Computed values

According to r2SCAN+U, Ni8MnRh15O32 (P1) has a calculated density of 6.97 g/cc and a signed distance to the hull of all other phases (positive above) of 51 meV/atom.
At the r2SCAN, against HSE06's band edges level, Ni in an interstitial position (Ni$_{\mathrm{i}}$) in Mg$_{2}$SnGeN$_{4}$ (Pmn2$_{1}$, #31) shows a donor ionisation energy (E$_{C}$ − E$_{D}$) of 0.61 eV and a trap depth of the deepest defect level, relative to the nearest band edge of 1.35 eV.
According to PBEsol, Ca$_{2}$Pd$_{4}$As$_{3}$ (I-4m2, #119) has a calculated band gap of 0.00 eV.
At the r²SCAN level, V$_{2}$RuOs (Fm-3m, #225) shows a bulk modulus K of 273 GPa.
According to r2SCAN+rVV10, the (010) CuInSnS$_{3}$ surface (Cmc2$_{1}$, #36) has a semilocal ionisation potential IP = E$_{vac}$ − E$_{V}$ of 4.65 eV and an E$_{vac}$ − E$_{CBM}$ (semilocal DFT) of 3.75 eV.
At the r2SCAN, against HSE06's band edges level, a Cd-for-Al substitution (CdAl) in ordered AlSb$_{0.125}$As$_{0.875}$ (F-43m, #216) shows an acceptor level position above E$_{v}$ of 0.58 eV and a trap depth of the deepest defect level, relative to the nearest band edge of 0.58 eV.
According to r²SCAN, ZnAl$_{2}$GeN$_{4}$ (I-42m, #121) has a calculated density of 4.74 g/cc, a signed distance to the hull of all other phases (positive above) of 9 meV/atom and an E$_{coh}$ of 4.94 eV/atom.
At the r2SCAN+rVV10 level, the (511) surface of Ga2AlAsTe3 (Cm) shows an E$_{surf}$ of 0.57 J/m2.
According to r2SCANh, Sr$_{7}$Mg$_{16}$CrP$_{16}$ (C2/m, #12) has a net magnetic moment μ of 0.10 Bohr magnetons per atom.
At the r2SCAN+rVV10 level, InTeSe (P21/c) shows a calculated band gap of 1.03 eV.
According to r²SCAN, Mn$_{2}$CoAl$_{2}$B$_{2}$ (Cmmm, #65) has an energy cost of the most favourable interchange of two atoms of different species of 1.03 eV.
At the r2SCAN+rVV10, at 300 K level, InSbSe (Pnma, #62) shows a m*$_{DOS}$,e of 0.27 m_e and a hole density-of-states effective mass of 0.94 m_e.
At the HSE06 level, Be$_{15}$SnGe$_{16}$P$_{32}$ (P-4, #81) shows an atomic volume of 17.6 Å³/atom.
At the r²SCAN level, the (010) TaGe surface (Cmcm, #63) shows an electron work function of 4.15 eV.
At the r²SCAN level, RaRu$_{2}$Ge$_{2}$ (Fddd, #70) shows a net magnetic moment μ of 0.00 Bohr magnetons per atom.
At the r²SCAN level, ScAlGe (Cmcm, #63) shows an elongation of the equilibrium morphology of 1.14, an equilibrium morphology flatness of 1.08, a relative area of the most exposed facet family in the Wulff construction of 57 %, a Wulff-averaged surface energy of 1.09 J/m2, a formation energy of a 5 nm nanoparticle of -0.476 eV/atom and a Wulff crystal sphericity of 0.90.
At the r²SCAN level, the (211) surface of TaNbV2Ni2 (Amm2) (no spin) shows an E$_{surf}$ of 2.89 J/m2.
At the r2SCAN+rVV10 level, the (10-11) Bi$_{2}$AsSe surface (R-3m, #166) shows an electron work function of 4.35 eV.
According to HSE06, Cd2Ge2AsP3 (C2) has an atomic volume of 23.1 Å³/atom.
According to r²SCAN, the (110) Ni$_{20}$AlB$_{14}$ surface (Fm-3m, #225) (non-spin-polarized) has an E$_{surf}$ of 2.30 J/m2.
According to a learned potential, on slabs that it relaxed and DFT didn't, SrAu$_{2}$Ge$_{2}$ (I4/mmm, #139) has an average surface energy of the equilibrium crystal shape from slabs relaxed with a machine-learned potential rather than DFT of 0.94 J/m2, a relative area of the predominant {hkl} family on the equilibrium crystal shape (ECS), from MLIP-optimized slabs without DFT reoptimization of 44 %, a flatness of the equilibrium crystal shape from slabs relaxed with a machine-learning potential rather than DFT of 1.2, an equilibrium crystal shape (ECS) elongation from MLFF-relaxed slabs without DFT relaxation of 1 and a sphericity Ψ of the Wulff construction from slabs optimized with a machine-learned interatomic potential and not with DFT of 0.95.
According to G0W0 with spin-orbit coupling, BaHgO$_{2}$ (R-3m, #166) has a calculated band gap of 4.61 eV.
At the r²SCAN level, YSc$_{2}$N$_{3}$ (P-3m1, #164) shows a calculated density of 4.91 g/cc, a signed distance to the hull of all other phases (positive above) of 54 meV/atom and an E$_{coh}$ of 6.48 eV/atom.
At the a hydrogen-like model (on r2SCAN's band mass) level, Zn on Bi's site in Bi2O2Te (I4/mmm) (remark: a hydrogen-like estimate) shows an acceptor level position above E$_{v}$ of 0.00 eV and a trap depth of the deepest defect level, relative to the nearest band edge of 0.00 eV.